Simulation summary

## gaseous WCl5(OEt), name: pentachloro(ethoxo)tungsten
ωB97X-D3(BJ) results
distance from the W centre to the nearest ligand Cl atom: 2.289 Å
longest center-to-ligand W–Cl distance: 2.316 Å
d(W–O): 1.803 Å
Cl-W-Cl bond angle (min.): 87 degrees
widest angle at tungsten between two W–Cl bonds: 178 degrees
smallest ∠(Cl–W–O): 86 degrees

## gaseous WCl5(NEt2)
PBE0-D3(BJ) results
d_min(W-Cl), central atom to ligand: 2.303 Å
longest W-Cl bond length, centre to ligand: 2.327 Å
W-N bond length (central atom to ligand): 1.928 Å
IAO charge on the central W: 1.41 e
QTAIM atomic charge q(W) at the central atom: 2.62 e

## gaseous WCl5(OSiMe3)
PBE0-D3(BJ) results
d_min(W-Cl), central atom to ligand: 2.290 Å
longest W-Cl bond length, centre to ligand: 2.320 Å
W-O bond length (central atom to ligand): 1.802 Å
IAO charge on the central W: 1.50 e
QTAIM atomic charge q(W) at the central atom: 2.76 e

## gaseous WCl5(NCMe), NCMe: acetonitrile
PBE0-D3(BJ) results
d_min(W-Cl), central atom to ligand: 2.254 Å
longest W-Cl bond length, centre to ligand: 2.321 Å
W-N bond length (central atom to ligand): 2.176 Å
IAO charge on the central W: 1.28 e
QTAIM atomic charge q(W) at the central atom: 2.42 e

## gaseous WCl5(NH3)
PBE0-D3(BJ) results
d_min(W-Cl), central atom to ligand: 2.243 Å
longest W-Cl bond length, centre to ligand: 2.319 Å
W-N bond length (central atom to ligand): 2.258 Å
IAO charge on the central W: 1.29 e
QTAIM atomic charge q(W) at the central atom: 2.38 e

## gaseous WCl5(SH)⁺, doublet, cation of: pentachloro(sulfanyl)tungsten
ωB97X-D3(BJ) results
distance from the W centre to the nearest ligand Cl atom: 2.189 Å
longest center-to-ligand W–Cl distance: 2.311 Å
d(W–S): 2.561 Å
Cl-W-Cl bond angle (min.): 88 degrees
widest angle at tungsten between two W–Cl bonds: 166 degrees
smallest ∠(Cl–W–S): 70 degrees

## gaseous WCl5(PMe3)
PBE0-D3(BJ) results
d_min(W-Cl), central atom to ligand: 2.275 Å
longest W-Cl bond length, centre to ligand: 2.326 Å
W-P bond length (central atom to ligand): 2.580 Å
IAO charge on the central W: 1.17 e
QTAIM atomic charge q(W) at the central atom: 2.27 e

## gaseous WCl5(OMe)
PBE0-D3(BJ) results
d_min(W-Cl), central atom to ligand: 2.285 Å
longest W-Cl bond length, centre to ligand: 2.321 Å
W-O bond length (central atom to ligand): 1.814 Å
IAO charge on the central W: 1.47 e
QTAIM atomic charge q(W) at the central atom: 2.73 e

## gaseous WCl5⁺, singlet, cation of: tungsten pentachloride
ωB97X-D3(BJ) results
distance from the W centre to the nearest ligand Cl atom: 2.192 Å
longest center-to-ligand W–Cl distance: 2.232 Å
Cl-W-Cl bond angle (min.): 90 degrees
widest angle at tungsten between two W–Cl bonds: 180 degrees

## gaseous WCl5(C2H4)⁺, singlet, cation of: pentachloro(ethylene)tungsten
ωB97X-D3(BJ) results
distance from the W centre to the nearest ligand Cl atom: 2.179 Å
longest center-to-ligand W–Cl distance: 2.247 Å
distance between the central W atom and a coordinating C atom: 2.816 Å
smallest C2H4-W-Cl angle: 79 degrees
largest C2H4-W-Cl angle: 180 degrees
Cl-W-Cl bond angle (min.): 89 degrees

## gaseous WCl5(SH)
PBE0-D3(BJ) results
d_min(W-Cl), central atom to ligand: 2.269 Å
longest W-Cl bond length, centre to ligand: 2.306 Å
W-S bond length (central atom to ligand): 2.365 Å
IAO charge on the central W: 1.28 e
QTAIM atomic charge q(W) at the central atom: 2.50 e

## gaseous WCl5(OH)⁻, doublet, anion of: pentachloro(hydroxo)tungsten
ωB97X-D3(BJ) results
distance from the W centre to the nearest ligand Cl atom: 2.318 Å
longest center-to-ligand W–Cl distance: 2.417 Å
d(W–O): 1.860 Å
Cl-W-Cl bond angle (min.): 86 degrees
widest angle at tungsten between two W–Cl bonds: 176 degrees
smallest ∠(Cl–W–O): 82 degrees

## gaseous WCl5(C2H4), name: pentachloro(ethylene)tungsten
ωB97X-D3(BJ) results
distance from the W centre to the nearest ligand Cl atom: 2.239 Å
longest center-to-ligand W–Cl distance: 2.317 Å
distance between the central W atom and a coordinating C atom: 2.705 Å
smallest C2H4-W-Cl angle: 79 degrees
largest C2H4-W-Cl angle: 180 degrees
Cl-W-Cl bond angle (min.): 90 degrees

## gaseous WCl5(NCMe)⁺, singlet, cation of: (acetonitrile)pentachlorotungsten
ωB97X-D3(BJ) results
distance from the W centre to the nearest ligand Cl atom: 2.185 Å
longest center-to-ligand W–Cl distance: 2.247 Å
d(W–N): 2.224 Å
Cl-W-Cl bond angle (min.): 89 degrees
widest angle at tungsten between two W–Cl bonds: 165 degrees
smallest ∠(Cl–W–N): 82 degrees

## gaseous WCl5(NEtMe)⁻, doublet, anion of: pentachloro(ethylmethylamido)tungsten
ωB97X-D3(BJ) results
distance from the W centre to the nearest ligand Cl atom: 2.351 Å
longest center-to-ligand W–Cl distance: 2.407 Å
d(W–N): 1.934 Å
Cl-W-Cl bond angle (min.): 88 degrees
widest angle at tungsten between two W–Cl bonds: 178 degrees
smallest ∠(Cl–W–N): 90 degrees